trigonal gallium aluminum phosphide Ga2AlP3 (P3m1) by GGA-PBE → static permittivity 12.1